| Formula | Space group | Case | Theory | Remark | Average electron effective mass [m_0] |
|---|---|---|---|---|---|
| RbAgF6 | R-3m | - | r2SCAN meta-GGA | doubtful | 2.99 |
| Ba2Y2O5 | C2/m | - | SCAN | - | 0.71 |
| cubic Ag3La3Sb4 | I-43d | at the lattice parameters of La3Au3Sb4 | DFT (PBEsol) | - | 0.28 |
| KBa2BiO5 | Immm | -1.5% biaxial strain in the (010) plane, other dimensions held | DFT-LDA | - | 0.64 |